Simulation summary

Crystal	Symmetry	Case	lab value	Theory	Remark	Result
In2GaPAs2	I-4m2	-	-	PET-MAD-S 1.6 (machine-learned potential)	-	volume 25.6 Å³/atom
W3Mo	R-3m	(0001) surface, 3.7 Å thin film	-	PBE	-	surface energy 3.35 J/m2
RhTaO4	I41md	(110) surface, 9.5 Å thin film	-	r2SCAN	-	surface energy 1.55 J/m2
IrRhPt6	P-6m2	neutral oxygen at an interstitial site, vs. pure elements, 24 atoms/cell	-	MACE-MPA-0 (machine-learned potential)	-	defect formation energy 1.12 eV
HfZrS3Se	P3m1	-	-	HSE06	-	calculated widest gap near the Fermi level 1.109 eV; calculated gap between filled and empty levels 1.109 eV
MgSiO3 ilmenite	-	-	MgSiO3 (enstatite, Pbca): band gap = 8.8 eV (300 K, normal-incidence specular reflectance)	PBE0	-	calculated band gap 8.44 eV
Pb3CdS4	Pmmm	antimony-for-lead substitution (site 2 of 2), dopant: Sb, 8.33%	-	PBE	-	lattice constant a 4.125 Å; lattice constant b 5.965 Å; lattice constant c 8.321 Å; mean distance from the doped site to its 6 nearest neighbours 2.850 Å; change in volume per atom 0.166 %
4H-SnSe2	-	indium-for-tin substitution, -3% biaxial strain in the (0001) plane, 1/8 doping	undoped SnSe2 (CdI2 type (C6), P-3m1): band gap = 1.0 eV (indirect)	B3LYP	-	calculated widest gap near the Fermi level 0.358 eV; calculated gap between filled and empty levels 0.000 eV; net spin moment of the cell 1 μB; largest spin moment on one atom 0.109 μB
NaCl-type GdN	-	(001) surface, 14.8 Å thin film	-	SevenNet-0 (machine-learned potential)	-	surface energy 0.73 J/m2
monoclinic NbTe2	C2/m	(010) surface, 3.6 Å thin film	-	rev-vdW-DF2	-	density of states within about 0.2 eV of the Fermi level 0.893 states/eV per atom
Sc2AlAs3	Immm	(001) surface, 17.2 Å thin film	-	LDA	doubtful: it includes the strain energy of another functional's geometry	surface energy 1.41 J/m2
Ge7Si	C2/m	(110) surface, 13.0 Å film, hydrogen-capped	-	HSE06@PBE	-	calculated band gap 1.14 eV
WAlN2	P3m1	(11-20) surface, 7.4 Å thin film	-	PBEsol	-	work function 3.68 eV
Cs2TiBrI2Cl3	Cm	-	-	optB88-vdW	-	calculated band gap 0.70 eV
Ta3NbC4	P4/mmm	(110) surface, 11.2 Å thin film	-	PBE	-	surface energy 1.53 J/m2
Si4GeC3	P-43m	-	-	PBEsol+D3(BJ)	doubtful	density of states within about 0.4 eV of the Fermi level 0.112 states/eV per atom